{"compound": "double perovskite Sr₂CaWO₆", "space_group": "P2₁/c, #14", "system": "O vacancy, Wyck. 4e, frac. coords 0.27 0.73 0.45, defect's lowest-energy growth limit", "method": "r2SCAN with HSE06 band edges", "remark": "further charges may be stable", "formation energy with Fermi level in mid gap [eV]": -0.75}
{"compound": "monoclinic LaTaO4", "space_group": "P21/c", "system": "interstitial Ta, in the growth that favours it most", "method": "r2SCAN with HSE06 band edges", "remark": "further charges may be stable", "formation energy with Fermi level in mid gap [eV]": -3.39}
{"compound": "monoclinic La₅O₂NS₄", "space_group": "C2/m, #12", "system": "O antisite on the N site, at the allowed chemical potentials that minimize its formation energy", "method": "r2SCAN with HSE06 band edges", "remark": "further charges may be stable", "formation energy with Fermi level in mid gap [eV]": -0.78}
{"compound": "cubic Zn₈Se₇S", "space_group": "F4̄3m, #216", "system": "Zn vacancy, Wyck. 16e, frac. coords 0.62 0.62 0.62, defect's lowest-energy growth limit", "method": "r2SCAN with HSE06 band edges", "formation energy with Fermi level in mid gap [eV]": 1.01}